crystal	system	method	remark	result
bare Re(0001)	ordered monolayer of the phosphonic acid C4H11O3P (R-PO(OH)2 → RPO3H* + ½ H2, R = butyl)	rev-vdW-DF2	this kind of calculation missed its lab check	packing density with the lowest energy per molecule (out of 3.81, 4.36 and 5.08) 5.08 molecules/nm²
unpassivated (110) face of rutile-structured TiO2	ordered monolayer of the phosphonic acid C2H7O3P (R-PO(OH)2 → RPO3H* + H*, R = ethyl, H* on a surface anion)	r²SCAN+rVV10 on rev-vdW-DF2 geometries	this kind of calculation missed its lab check; sensitive to the slab's thickness; at one density or more, not every molecule is bonded to the surface; at one density or more, a proton has passed between the heads, so the equation gives their average form; at one density or more, protons moved, so the layer isn't quite the equation's product	packing density with the lowest energy per molecule (out of 2.61, 3.49 and 5.23) 2.61 molecules/nm²
clean Ta-terminated θ-TaN(0001)	ordered monolayer of the phosphonic acid C18H39O3P (R-PO(OH)2 → RPO3H* + ½ H2, R = octadecyl)	r²SCAN+rVV10 on rev-vdW-DF2 geometries	this kind of calculation missed its lab check; at one density or more, a head's P has sunk onto the metal, so it's no plain phosphonate; at one density or more, a packing that reacted further is lower, so the layer may not last; at one density or more, a proton has passed between the heads, so the equation gives their average form	packing density with the lowest energy per molecule (out of 3.36, 3.84 and 4.48) 3.84 molecules/nm²
clean TiN(100) surface	ordered monolayer of C6H6O (R-OH → RO* + ½ H2, R = phenyl)	BEEF-vdW on rev-vdW-DF2 geometries	this kind of calculation missed its lab check; at one density or more, a ring has leant over, and binds through its carbons	packing density with the lowest energy per molecule (out of 3.2, 3.74 and 4.48) 3.20 molecules/nm²
adsorbate-free Ta(110) surface	ordered monolayer of the alcohol C18H38O (R-OH → RO* + ½ H2, R = octadecyl)	BEEF-vdW on rev-vdW-DF2 geometries	this kind of calculation missed its lab check	packing density with the lowest energy per molecule (out of 3.72, 4.35 and 5.21) 4.35 molecules/nm²
adsorbate-free Cu(110) surface	ordered monolayer of the phosphonic acid C4H11O3P (R-PO(OH)2 → RPO3H* + ½ H2, R = butyl)	r²SCAN+rVV10 on rev-vdW-DF2 geometries	this kind of calculation missed its lab check	packing density with the lowest energy per molecule (out of 3.19, 3.72 and 4.46) 4.46 molecules/nm²
adsorbate-free Au(111) surface	ordered monolayer of the sulfonic acid C18H38O3S (R-SO3H → RSO3* + ½ H2, R = octadecyl)	BEEF-vdW on rev-vdW-DF2 geometries	this kind of calculation missed its lab check; without the herringbone reconstruction	packing density with the lowest energy per molecule (out of 3.43, 3.92 and 4.58) 3.43 molecules/nm²
adsorbate-free Co(0001) surface	ordered monolayer of the phosphonic acid C7H9O3P (R-PO(OH)2 → RPO3H* + ½ H2, R = benzyl)	rev-vdW-DF2	this kind of calculation missed its lab check	packing density with the lowest energy per molecule (out of 3.17, 3.81 and 4.76) 4.76 molecules/nm²
adsorbate-free Ni(111) surface	ordered monolayer of the alcohol C4H10O (R-OH → RO* + ½ H2, R = butyl)	rev-vdW-DF2	this kind of calculation missed its lab check	packing density with the lowest energy per molecule (out of 3.85, 4.81 and 5.5) 4.81 molecules/nm²
bare Rh(111)	ordered monolayer of the phosphonic acid C12H24F3O3P (R-PO(OH)2 → RPO3H* + ½ H2, R = 12,12,12-trifluorododecyl)	BEEF-vdW on rev-vdW-DF2 geometries	this kind of calculation missed its lab check	packing density with the lowest energy per molecule (out of 3.22, 4.02 and 4.6) 3.22 molecules/nm²
bare Ag(111)	ordered monolayer of the phosphonic acid C6H7O3P (R-PO(OH)2 → RPO3* + H2, R = phenyl)	BEEF-vdW on rev-vdW-DF2 geometries	this kind of calculation missed its lab check	packing density with the lowest energy per molecule (out of 3.47, 3.97 and 4.63) 3.47 molecules/nm²
bare monoclinic HfO2(001)	ordered monolayer of the sulfonic acid C10H5F17O3S (R-SO3H → RSO3* + H*, R = 1H,1H,2H,2H-perfluorodecyl, H* on a surface anion)	rev-vdW-DF2	this kind of calculation missed its lab check; at one density or more, includes a rearrangement of the surface	packing density with the lowest energy per molecule (out of 1.9, 2.53 and 3.79) 1.90 molecules/nm²